## Nb2Mo2S3Se5 (Cm), sheet, 2 layers
HISS results
theoretical band gap: 0.42 eV

## MnAu14Ge (Amm2), neutral V_Au (site 5 of 7), 32-atom supercell, referenced to the pure elements
PET-OMat-S (machine-learned potential) results
formation energy: 0.39 eV

## CaBiS2Cl (C2/m), Sb substituting for Bi, 1 in 6
RS-DDH results
theoretical widest gap near the Fermi level: 3.054 eV
theoretical gap between filled and empty levels: 3.054 eV

## rutile tin(IV) oxide
GW (G₀W₀@PBEsol) results
theoretical widest gap near the Fermi level: 2.652 eV
theoretical gap between filled and empty levels: 2.652 eV
measured: band gap = 3.5 eV (n-type electrode)

## Ti5Mo3 (Pmm2), neutral B interstitial, 32-atom cell, Mo-rich
DFT (PBEsol) results
formation energy: -0.03 eV

## KLiMnCl6 (P312), (11-20) slab, slab thickness = 9.3 Å
r2SCAN+rVV10 results
net magnetic moment: 0.33 μB/atom

## Y2VAsO8 (I-4m2), (100) slab, slab thickness = 3.5 Å
r2SCAN meta-GGA results
ionization energy: 7.43 eV

## K2TeI3Br (Fmm2)
DFT (PBEsol) results
mean electronic relative permittivity: 4.382
long-wavelength refractive index (mean over directions): 2.093

## Cs2NaAsBr6 (Fm-3m), neutral V_Cs, 30-atom supercell
r2SCAN meta-GGA results
mean outward shift of the defect site's first shell of neighbours: 0.054 Å
largest shift of a host atom: 0.274 Å

## D019 WIr3 (P63/mmc), As_W, 1/6 substitution
DFT (PBEsol) results
substitution energy: 2.18 eV

## Zr3Co2PdAl3 (P-62m), (10-10) surface, 6.0 Å film
HSE06 hybrid DFT results
work function: 3.53 eV

## Ta3Ir (Pm-3n)
DFT (PBEsol) results
density of states within about 0.4 eV of the Fermi level: 0.555 states/eV per atom

## Zr3AlO (Cmcm), neutral Zr vacancy (15-fold site), 30-atom cell
DFT (PBEsol) results
density of states within about 0.4 eV of the Fermi level: 0.663 states/eV per atom

## Mn6N (C2/m), neutral H_i, 28-atom supercell
HSE06 hybrid DFT results
density of states within about 0.4 eV of the Fermi level: 0.729 states/eV per atom

## Ni4Au2Si7 (C2/m), (001) slab, slab thickness = 22.4 Å
HSE06 hybrid DFT results
theoretical band gap: 0.00 eV

## SnSSe, neutral V_Sn (next to 4 S and 2 Se) in a sheet, 24-atom supercell
HSE06 hybrid DFT results
theoretical widest gap near the Fermi level: 1.165 eV
theoretical gap between filled and empty levels: 1.165 eV

## Co3NiS8 (C2/m)
r2SCAN+rVV10 results
density: 4.536 g/cm³
mean distance to the nearest neighbour: 2.228 Å
lattice constant a: 9.437 Å
lattice constant b: 6.649 Å
lattice constant c: 7.400 Å
β of the conventional cell: 129.1 °

## In2BP3 (I-4m2)
HSE06 hybrid DFT results
theoretical smallest direct gap: 1.088 eV
hole mass (harmonic mean over directions): 0.219 m_e

## rock-salt ZnO (Fm-3m), (110) surface, 4.5 Å film
HSE03 results
ionization energy: 5.45 eV
measured: ZnO (P63mc): ionisation energy = 7.82 eV (photoemission threshold)

## Zr3Al2O (P4132)
DFT (PBEsol) results
density of states within about 0.4 eV of the Fermi level: 0.509 states/eV per atom
shear modulus (Hill average): 90.06 GPa
Young's modulus (Hill average): 223.9 GPa
elastic constant C11: 265.9 GPa
elastic constant C12: 84.82 GPa
elastic constant C44: 89.75 GPa

## MgHg4Te5 (R3m), (010) slab, slab thickness = 6.9 Å
r2SCAN+D4 results
remark: doubtful: it includes the strain energy of another functional's geometry
surface energy: 0.29 J/m2

## sulphotsumoite (Bi3Te2S), Ru_Bi (next to 3 S), 1/18 substitution
rVV10 results
remark: doubtful
substitution energy: 1.19 eV

## AgCNS (Pnnm), Hg_Ag, 1/8 substitution
DD-r2SCANH results
theoretical gap between filled and empty levels: 1.830 eV
net spin moment of the cell: 1 μB
largest spin moment on one atom: 0.302 μB

## Ti3FeN (Cmcm), (110) slab, slab thickness = 5.7 Å
DFT-LDA results
density of states within about 0.2 eV of the Fermi level: 0.843 states/eV per atom

## Au8Sn2SiGeSb4 (C2/m)
HSE06 hybrid DFT results
formation energy: 0.07 eV/atom

## MgY2Cu2 (P4/mbm)
DFT-LDA results
remark: doubtful
density of states within about 0.2 eV of the Fermi level: 0.967 states/eV per atom

## AuAsTe (P21/c), (001) slab, slab thickness = 12.9 Å
DFT (PBEsol) results
theoretical band gap: 0.00 eV

## MgYIn (P-62m), Zn_Mg, with 16.7% zinc
optB88-vdW results
density of states within about 0.4 eV of the Fermi level: 0.330 states/eV per atom

## RaB2PbO6 (R-3), neutral V_B, 30-atom supercell
HSE06 hybrid DFT results
theoretical widest gap near the Fermi level: 2.603 eV
theoretical gap between filled and empty levels: 2.603 eV
net spin moment of the cell: 3 μB
largest spin moment on one atom: 0.997 μB

## La3Al2 (P4/mbm)
r2SCAN meta-GGA results
formation energy: -0.31 eV/atom

## Zr3NiO (Cmcm), Ge_Ni, 1/6 substitution
r2SCAN meta-GGA results
density of states within about 0.4 eV of the Fermi level: 0.671 states/eV per atom

## BeAg2SnTe4 (I-42m), (100) surface, 9.1 Å film
HSE06 hybrid DFT results
theoretical band gap: 0.99 eV